{"compound": "free pair of neutral copper and gallium atoms", "system": "lowest electronic state found, classical scattering by the repulsive part of the potential, by centre-of-mass energy", "method": "scalar-relativistic ωB97M-V", "remark": "not checked against measurements", "momentum-transport cross section for collisions at 100 eV [Å²]": 3.59, "momentum-transport cross section for collisions at 300 eV [Å²]": 2.28, "momentum-transport cross section for collisions at 1000 eV [Å²]": 1.22, "momentum-transport cross section for collisions at 3000 eV [Å²]": 0.616}